Calculated properties

The reaction Hf(NMe2)4 → HfC8H24N4(H)* (in which the surface's O-H bond parts, with what it took from the surface in brackets; Hf(NMe2)4 = tetrakis(dimethylamido)hafnium) at a full inhibitor layer of butanoic acid (bound by nPrCOOH + OH* → C4H7O2* + H2O; 5.0 per nm²) on a-HfO2 slab with 6.7 surface OH per nm² (10 Pa gas pressure, 1.19 nm² cell) was studied in transition-state theory on ωB97M-V//r2SCAN+rVV10 (remark: not checked against measurements; a higher saddle may lie on the way; a product has no bond to the surface, and might desorb; a surface atom is drawn up, over an unknown barrier; an unconfirmed saddle; one patch of a glass that a learned potential made; the product can fall back, so it assumes a further step that takes 1 s; with estimated vibrations), where its log10(r_net / s⁻¹) per site at 150 °C, competing reactions neglected equals -50.4, its log10(r_net / s⁻¹) per site at 250 °C, competing reactions neglected equals -44.8 and its log10(r_net / s⁻¹) per site at 350 °C, competing reactions neglected equals -40.9. Within rev-vdW-DF2//r2SCAN+rVV10, the reaction MoCl5 → MoCl4* + Cl* at a full inhibitor layer of iodoethane (bound by EtI → C2H5* + I*; 1.7 per nm²) on clean TiN(100) surface (simulation cell cross-section 1.78 nm²) (remark: not checked against measurements; its electronic state is in doubt; the inhibitors move aside, over an unknown barrier) is found to have an energy of the transition state with respect to the separated reactants of -3.84 eV, an activation barrier relative to the adsorbed state of 0.93 eV, an ETS(inhibited) − ETS(uninhibited), each at its best site of 0.99 eV and a reaction energy from the separated reactants to the adsorbed products of -4.62 eV. Within transition-state theory on ωB97M-V//r2SCAN+rVV10, the reaction O-H* + HfCl4 → O-HfCl3* + HCl at a full inhibitor layer of octylphosphonic acid (bound by OctPO3H2 + OH* → PC8H18O3* + H2O; 4.1 per nm²), less one molecule per cell, on a-SiO2 slab with 4.1 surface OH per nm² (10 Pa gas pressure, 1.45 nm² cell) (remark: not checked against measurements; from a constrained structure, not a true saddle; one patch of a glass that a learned potential made; the reference layer relaxed to a lower form; the slab has a lower form; the top may be a constrained point on the way into the layer; with estimated vibrations) is found to have a base-10 logarithm of the unimolecular rate constant from the adsorbed state in s⁻¹ at 250 °C of 8.3. Within transition-state theory on optB88-vdW//r2SCAN+rVV10, the reaction Ta(NMe2)5 → Ta(NMe2)4* + NMe2* (Ta(NMe2)5 = pentakis(dimethylamido)tantalum) at a full inhibitor layer of aniline (bound by aniline → C6H6N* + ½ H2; 5.4 per nm²) on clean Cu(111) surface (10 Pa gas pressure, 1.48 nm² cell) (remark: not checked against measurements; a higher saddle may lie on the way; a product has no bond to the surface, and might desorb; a surface atom is drawn up, over an unknown barrier; an unconfirmed saddle; with estimated vibrations) is found to have a log10 of the backward rate constant (s⁻¹) at 250 °C of 10.1. Within r2SCAN+rVV10, bis(ethylcyclopentadienyl)ruthenium adsorbed on a full inhibitor layer of 1-hexene (bound by BuCHCH2 → C6H11* + ½ H2; 4.4 per nm²) on clean Ru(0001) surface (simulation cell cross-section 1.57 nm²) is found to have a shortest distance from the molecule's Ru to an inhibitor's H of 3.05 Å, a precursor Ru height relative to the top of the undisturbed layer (highest heavy atom) of 0.6 Å and a total Bader charge of the adsorbed molecule of 0.03 e. Within transition-state theory on r2SCAN+rVV10, bis(ethylcyclopentadienyl)ruthenium adsorbed on a full inhibitor layer of (3-aminopropyl)triethoxysilane (bound by APTES → SiC9H22NO3* + H*; 1.7 per nm²), less one molecule per cell, on amorphous Si3N4 with 4.3 NH2 and 4.3 NH per nm² (1.16 nm² cell, gas at 10 Pa) (remark: not checked against measurements; one patch of a glass that a learned potential made; the slab has a lower form; with estimated vibrations) is found to have a log10 of the equilibrium fractional coverage by the intact molecule at 250 °C, ignoring reactions of -3.6. The reaction MoCp2H2 → C10H11Mo* + H* (by C-H scission; MoCp2H2 = bis(cyclopentadienyl)dihydridomolybdenum) at a full inhibitor layer of butanethiol (bound by BuSH → C4H9S* + ½ H2; 6.1 per nm²), less one molecule per cell, on clean W(110) surface (10 Pa gas pressure, 1.48 nm² cell) was studied in transition-state theory on rev-vdW-DF2//r2SCAN+rVV10 (remark: not checked against measurements; an unconfirmed saddle; the inhibitors move aside, over an unknown barrier; the reference layer relaxed to a lower form; with estimated vibrations), where its Arrhenius activation energy Ea with the adsorbed state as initial state, T = 250 °C equals 1.04 eV, its base-10 logarithm of the unimolecular rate constant from the adsorbed state in s⁻¹ at 250 °C equals 2.2, its log10 of the backward rate constant (s⁻¹) at 250 °C equals 8.5 and its log10 of the reaction probability per surface collision at 250 °C equals -11.5. The reaction Mo(C6H6)2 → C12H11Mo* + H* (by C-H scission) on (0001) surface of wurtzite CoO bearing 5.7 bridging OH groups per square nanometre, representing cobalt native oxide (simulation cell cross-section 1.40 nm²) was studied in HSE06-D3(BJ)//r2SCAN+rVV10 (remark: not checked against measurements; a structure isn't fully relaxed), where its reaction energy from the separated reactants to the adsorbed products equals 1.21 eV. The reaction F* + Hf(MeCp)2Me(OMe) → OMe* + Hf(MeCp)2MeF (Hf(MeCp)2Me(OMe) = methoxo(methyl)bis(methylcyclopentadienyl)hafnium) on amorphous Al2O3 slab terminated by 7.2 F per nm² (10 Pa gas pressure, 2.22 nm² cell) was studied in transition-state theory on ωB97M-V//r2SCAN+rVV10 (remark: r2SCAN+rVV10 missed its lab check on sticking probabilities; a higher saddle may lie on the way; one patch of a glass that a learned potential made; the slab has a lower form), where its Arrhenius activation energy Ea with the adsorbed state as initial state, T = 250 °C equals 1.23 eV, its base-10 logarithm of the unimolecular rate constant from the adsorbed state in s⁻¹ at 250 °C equals 0.3, its log10 of the backward rate constant (s⁻¹) at 250 °C equals 7.1 and its log10 of the reaction probability per surface collision at 250 °C equals -0.1. The reaction ZnEt2 → C4H9Zn* + H* (by C-H scission; ZnEt2 = diethylzinc) at a full inhibitor layer of butanethiol (bound by BuSH → C4H9S* + ½ H2; 5.9 per nm²) on clean Mo(110) surface (10 Pa gas pressure, 1.54 nm² cell) was studied in transition-state theory on optB88-vdW//r2SCAN+rVV10 (remark: not checked against measurements; from a constrained structure, not a true saddle; the inhibitors move aside, over an unknown barrier; the top may be a constrained point on the way into the layer; with estimated vibrations), where its Arrhenius activation energy Ea with the adsorbed state as initial state, T = 250 °C equals 2.35 eV, its base-10 logarithm of the unimolecular rate constant from the adsorbed state in s⁻¹ at 250 °C equals -10.0 and its log10 of the reaction probability per surface collision at 250 °C equals -23.0. Within rev-vdW-DF2//r2SCAN+rVV10, the reaction O-H* + MoO2Cl2 → O-MoO2Cl* + HCl at a full inhibitor layer of ethanol (bound by EtOH + OH* → C2H5O* + H2O; 3.4 per nm²), less one molecule per cell, on amorphous MoO3 surface bearing 4.1 OH groups per square nanometer, a model of the native oxide on Mo metal (simulation cell cross-section 1.46 nm²) (remark: not checked against measurements; one patch of a glass that a learned potential made) is found to have a reaction energy from the separated reactants to the adsorbed products of -0.23 eV.